DFT results

[RPBE//rev-vdW-DF2] the reaction H2* → 2 H* on Si-terminated PtSi(011) (axes b < a < c) precovered with 12.7 Pt per nm², 1.58 nm² cell (remark: the layer has a lower arrangement that the search missed; the surface itself rearranges; counts from the reactant's rearranged layer; the layer is metastable): E_TS relative to the gas-phase reactant = 0.12 eV
[optB88-vdW//rev-vdW-DF2] the reaction SiH3Cl* → SiH2Cl* + H* on Si-terminated TaSi2(10-12) precovered with 9.2 Cl per nm², 1.53 nm² cell (remark: the same calculation in rev-vdW-DF2 missed its lab check on clean surfaces' barriers; the layer has a lower arrangement that the search missed; the barrier may be too high, as the path starts above the reactants' lowest state; the surface itself rearranges; counts from the reactant's rearranged layer; the top may be too high, as its layer is in a higher form than the reactant's; may include a further rebuilding of the surface; the layer is metastable): E_TS relative to the gas-phase reactant = 1.40 eV
[optB88-vdW//rev-vdW-DF2] elementary step N2H4* → NH2NH* + H* on CO-covered Mo(110) with 12.5 preadsorbed CO per nm², cell cross-section 1.12 nm^2 (remark: the same calculation in rev-vdW-DF2 missed its lab check on clean surfaces' barriers; any barrier to entering the layer is left out): E_TS relative to the gas-phase reactant = -0.09 eV
[r2SCAN+rVV10//rev-vdW-DF2] reaction RuCp2* → Ru(Cp)* + (Cp)* on Ru(0001) precovered with 7.5 H per nm², cell cross-section 1.59 nm^2 (remark: the same calculation in rev-vdW-DF2 missed its lab check on clean surfaces' barriers; DFT didn't follow the whole path): E_TS relative to the gas-phase reactant = 0.16 eV
[optB88-vdW//rev-vdW-DF2] the reaction Ir(EtCp)(chd)* → Ir(chd)* + (EtCp)* on Ir(211) precovered with 1.6 (EtCp) per nm², 1.82 nm² cell, chd: 1,3-cyclohexadiene (remark: the same calculation in rev-vdW-DF2 missed its lab check on clean surfaces' barriers; the barrier may be far too high, as the path may not begin at the reactant's lowest pose): E_TS relative to the gas-phase reactant = -2.05 eV
[optB88-vdW//rev-vdW-DF2] the reaction Rh(MeCp)(chd)* → Rh(MeCp)* + chd* on Rh(211) precovered with 11.2 H per nm², 1.78 nm² cell, chd: 1,3-cyclohexadiene (remark: the same calculation in rev-vdW-DF2 missed its lab check on clean surfaces' barriers; DFT didn't follow the whole path; an earlier saddle may be higher): E_TS relative to the gas-phase reactant = -1.33 eV
[rev-vdW-DF2] MoO2Br2(ads) → MoO2Br(ads) + Br(ads) on MoSi2(112) (tetragonal, Si termination, Cl precoverage 8.1 nm⁻²), cell cross-section 1.24 nm^2 (remark: this method missed its lab check on clean surfaces' barriers; the layer has a lower arrangement that the search missed; the barrier may be far too high, as the path may not begin at the reactant's lowest pose; the saddle has no imaginary mode on a rigid slab; the surface itself rearranges; the layer rearranges into a higher form than its reference, and a lower one may exist; may include a further rebuilding of the surface): E_TS relative to the gas-phase reactant = 0.69 eV
[RPBE//rev-vdW-DF2] reaction SiH3N(CH3)2* → N(CH3)2* + SiH3* on Si-terminated CoSi2(111) whose surface already holds 3.6 CO per nm², cell cross-section 1.12 nm^2 (remark: a lower path may have been missed; any barrier to entering the layer is left out): E_TS relative to the gas-phase reactant = 1.08 eV
[r2SCAN+rVV10//rev-vdW-DF2] reaction Al(EtCp)* → Al* + (EtCp)* on Al-terminated NiAl(100) (remark: the same calculation in rev-vdW-DF2 missed its lab check; the barrier may be far too high, as the path may not begin at the reactant's lowest pose): E_TS relative to the gas-phase reactant = -2.39 eV
[RPBE//rev-vdW-DF2] C2H2* → 2 CH* over N-covered, Si-terminated Mo3Si(110) at an N density of 11.8 nm⁻², cell cross-section 1.35 nm^2 (remark: the layer has a lower arrangement that the search missed; the surface itself rearranges; the layer rearranges into a lower form than its reference; may include a further rebuilding of the surface; any barrier to entering the layer is left out): E_TS relative to the gas-phase reactant = -0.42 eV
[RPBE//rev-vdW-DF2] HCl* dissociation to Cl* + H* on Si-terminated tetragonal WSi2(112) at a preadsorbed Cl density of 8.0 nm⁻², cell cross-section 1.24 nm^2 (remark: the layer has a lower arrangement that the search missed; the surface itself rearranges; counts from the reactant's rearranged layer; may include a further rebuilding of the surface): E_TS relative to the gas-phase reactant = 1.02 eV, transition-state energy relative to that on the clean surface, both referenced to the gas phase = 0.72 eV
[rev-vdW-DF2] the reaction Ti(N(CH3)2)2Cl2* → Ti(N(CH3)2)2Cl* + Cl* on Al-terminated γ-TiAl(110) precovered with 5.8 C2H5 per nm², 1.37 nm² cell (remark: this method missed its lab check on clean surfaces' barriers; the barrier may be too high, as the path starts above the reactants' lowest state; the surface itself rearranges; the program warned about an electronic state; the layer rearranges into a higher form than its reference, and a lower one may exist; may include a further rebuilding of the surface): E_TS relative to the gas-phase reactant = 0.63 eV
[rev-vdW-DF2] SiH3CH3* → CH3* + SiH3* on Cl-precovered, Si-terminated NiSi2(111) (9.5 Cl/nm²), cell cross-section 1.15 nm^2 (remark: this method missed its lab check on clean surfaces' barriers; the barrier may be too high, as the path starts above the reactants' lowest state; the surface itself rearranges; the layer rearranges into a higher form than its reference, and a lower one may exist): E_TS relative to the gas-phase reactant = 2.80 eV, transition-state energy relative to that on the clean surface, both referenced to the gas phase = 1.48 eV
[r2SCAN+rVV10//rev-vdW-DF2] the reaction Ru(chd)(CO)3* → Ru(CO)3* + chd* on Al-terminated RuAl(100) precovered with 14.9 Al per nm², 1.61 nm² cell, chd: 1,3-cyclohexadiene (remark: the same calculation in rev-vdW-DF2 missed its lab check on clean surfaces' barriers; the layer is metastable; DFT didn't follow the whole path): E_TS relative to the gas-phase reactant = -1.00 eV
[RPBE//rev-vdW-DF2] reaction CO* → C* + O* on Al/Co-terminated CoAl(110) precovered with 6.6 AlCl per nm², cell cross-section 0.91 nm^2 (remark: any barrier to entering the layer is left out): E_TS relative to the gas-phase reactant = 0.91 eV
[RPBE//rev-vdW-DF2] reaction CoCp2* → Co(Cp)* + (Cp)* on Co/Si-terminated CoSi(100) precovered with 10.2 H per nm², cell cross-section 1.56 nm^2 (remark: a lower path may have been missed; DFT didn't follow the whole path): E_TS relative to the gas-phase reactant = 1.38 eV
[RPBE//rev-vdW-DF2] decomposition of adsorbed Si3H8 to adsorbed SiH3SiH2SiH2 and adsorbed H on silicon-terminated C54 TiSi2(111) with 8.8 preadsorbed bromine atoms per square nanometer, cell cross-section 1.36 nm^2 (remark: the layer has a lower arrangement that the search missed; the surface itself rearranges; counts from the reactant's rearranged layer; the top may be too high, as its layer is in a higher form than the reactant's; the search may have missed a lower arrangement of the layer; may include a further rebuilding of the surface; the layer is metastable): E_TS relative to the gas-phase reactant = 3.39 eV
[optB88-vdW//rev-vdW-DF2] dissociation of adsorbed SiH3N(CH3)2 into adsorbed SiH2N(CH3)2 and H on the F-covered, Si-terminated NbSi2(10-12) surface (16.3 F nm⁻²), cell cross-section 1.53 nm^2 (remark: the same calculation in rev-vdW-DF2 missed its lab check on clean surfaces' barriers; the layer has a lower arrangement that the search missed; the surface itself rearranges; the layer rearranges into a higher form than its reference, and a lower one may exist; may include a further rebuilding of the surface): E_TS relative to the gas-phase reactant = 0.37 eV
[RPBE//rev-vdW-DF2] reaction Zr(N(CH3)2)3(Cp)* → Zr(cyclo[CCHCHCHCH])(N(CH3)2)3* + H* on Al-terminated D023-ZrAl3(110): E_TS relative to the gas-phase reactant = 1.27 eV
[optB88-vdW//rev-vdW-DF2] the reaction Ni(iPr-amd)2* → Ni(CH3CH(CH3)NC(CH2)NCH(CH3)CH3)(iPr-amd)* + H* on Ni/Si-terminated NiSi(111) precovered with 0.6 iPr-amd per nm², 1.54 nm² cell, iPr-amd: N,N'-diisopropylacetamidinate (remark: the same calculation in rev-vdW-DF2 missed its lab check on clean surfaces' barriers): E_TS relative to the gas-phase reactant = -1.35 eV
[RPBE//rev-vdW-DF2] dissociation SiCl4* → SiCl3* + Cl* on the Ni-terminated δ-Ni2Si(100) surface (axis setting b < a < c) precovered with 22.9 Ni atoms per nm², cell cross-section 1.05 nm^2 (remark: the saddle is mainly another motion than the bond's breaking; further bonds break past the saddle): E_TS relative to the gas-phase reactant = 0.40 eV